{"compound": "ordered InGa0.5Al0.5O3", "space_group": "R3", "method": "DFT-PBE", "mean atomic volume [Å^3/atom]": 11.0}
{"compound": "Hg2TeSe", "space_group": "P3m1", "method": "DFT-PBE", "mean atomic volume [Å^3/atom]": 34.2}
{"compound": "OsRu", "space_group": "P-6m2", "system": "1 + 1 superlattice", "method": "DFT-PBEsol", "mean atomic volume [Å^3/atom]": 13.6}
{"compound": "ordered Cd0.5Zn0.25Hg0.25Se0.5Te0.5", "space_group": "Pm", "system": "1 + 1 superlattice", "method": "PET-MAD-S 1.6 (machine-learned potential)", "mean atomic volume [Å^3/atom]": 30.4}
{"compound": "AlCdC2Ni6", "space_group": "P4/mmm", "system": "2 + 2 superlattice", "method": "DFT-PBEsol", "mean atomic volume [Å^3/atom]": 10.7}
{"compound": "PdCuInBi", "space_group": "P3m1", "method": "optB88-vdW", "mean atomic volume [Å^3/atom]": 21.8}
{"compound": "ordered Mg0.5Zn0.5O", "space_group": "P-4m2", "system": "4 + 4 superlattice", "method": "PET-MAD-S 1.6 (machine-learned potential)", "mean atomic volume [Å^3/atom]": 11.8}
{"compound": "ordered Mg0.5Cd0.5Cl2", "space_group": "C2/m", "method": "PBE+D3(BJ)", "mean atomic volume [Å^3/atom]": 23.5}
{"compound": "ordered TiMo0.5W0.5SeS", "space_group": "P3m1", "system": "2 + 2 superlattice", "method": "DFT-PBEsol", "mean atomic volume [Å^3/atom]": 15.1}
{"compound": "CuGeO2", "space_group": "P3m1", "method": "MACE-MPA-0 (machine-learned potential)", "mean atomic volume [Å^3/atom]": 13.1}
{"compound": "CoNiSi2Ge2", "space_group": "R-3m", "system": "2 + 2 superlattice", "method": "DFT (LDA)", "mean atomic volume [Å^3/atom]": 13.3}
{"compound": "ordered In0.5Ga0.5N", "space_group": "P3m1", "method": "RPBE", "mean atomic volume [Å^3/atom]": 14.3}
{"compound": "α-ThSi2-type LaSi2", "space_group": "I41/amd", "method": "PET-MAD-S 1.6 (machine-learned potential)", "mean atomic volume [Å^3/atom]": 21.5}
{"compound": "PtPdSi2", "space_group": "Pmc21", "method": "optB88-vdW", "mean atomic volume [Å^3/atom]": 15.5}
{"compound": "ordered PdSn0.5Ge0.5", "space_group": "Pmn21", "method": "DFT (LDA)", "mean atomic volume [Å^3/atom]": 17.0}
{"compound": "ScYO3", "space_group": "P63/mmc", "method": "DFT-PBE", "mean atomic volume [Å^3/atom]": 13.7}
{"compound": "PbCdK2PSb", "space_group": "Pm", "system": "1 + 1 superlattice", "method": "PET-OMAD-S (machine-learned potential)", "mean atomic volume [Å^3/atom]": 34.0}
{"compound": "SnTiSe4", "space_group": "I-4", "system": "1 + 1 superlattice", "method": "DFT-PBEsol", "mean atomic volume [Å^3/atom]": 28.1}
{"compound": "Cd2Sn2SSe2Te", "space_group": "Pmm2", "system": "4 + 4 superlattice", "method": "DFT (LDA)", "mean atomic volume [Å^3/atom]": 24.3}
{"compound": "MoFe", "space_group": "P4/mmm", "system": "3 + 3 superlattice", "method": "DFT-PBE", "mean atomic volume [Å^3/atom]": 13.7}
{"compound": "SnZrSi4C2Ge4", "space_group": "Pmm2", "system": "2 + 2 superlattice", "method": "DFT-PBEsol", "mean atomic volume [Å^3/atom]": 18.7}
{"compound": "RbCsSe", "space_group": "P4/nmm", "system": "3 + 3 superlattice", "method": "DFT-PBEsol", "mean atomic volume [Å^3/atom]": 44.8}
{"compound": "AlInGa2N2As2", "space_group": "Pm", "system": "1 + 1 superlattice", "method": "DFT-PBE", "mean atomic volume [Å^3/atom]": 18.1}
{"compound": "ordered Zr0.5Ti0.5", "space_group": "P-3m1", "system": "2 + 2 superlattice", "method": "DFT-PBEsol", "mean atomic volume [Å^3/atom]": 19.5}
{"compound": "K2TaNbO6", "space_group": "Fm-3m", "system": "1 + 1 superlattice", "method": "DFT (LDA)", "mean atomic volume [Å^3/atom]": 12.3}
{"compound": "ordered Ti0.5Zr0.5N", "space_group": "P-6m2", "method": "MACE-MPA-0 (machine-learned potential)", "mean atomic volume [Å^3/atom]": 10.8}
{"compound": "In4AlGaAs4Sb2", "space_group": "P3m1", "system": "2 + 2 superlattice", "method": "DFT-r2SCAN", "mean atomic volume [Å^3/atom]": 28.7}
{"compound": "PtPdZr2Si4", "space_group": "Pm", "system": "2 + 2 superlattice", "method": "DFT-PBEsol", "mean atomic volume [Å^3/atom]": 15.4}
{"compound": "CoNiTe4", "space_group": "P-3m1", "system": "1 + 1 superlattice", "method": "MACE-MPA-0 (machine-learned potential)", "mean atomic volume [Å^3/atom]": 23.4}
{"compound": "Au6ScMg", "space_group": "P-3m1", "system": "2 + 2 superlattice", "method": "DFT-PBE", "mean atomic volume [Å^3/atom]": 18.1}
{"compound": "vacancy-ordered double perovskite Cs2SnBr6", "space_group": "Fm-3m", "method": "PET-MAD-S 1.6 (machine-learned potential)", "mean atomic volume [Å^3/atom]": 36.4}
{"compound": "In2CuAgSe4", "space_group": "I-4", "method": "PET-OMat-S (machine-learned potential)", "mean atomic volume [Å^3/atom]": 27.1}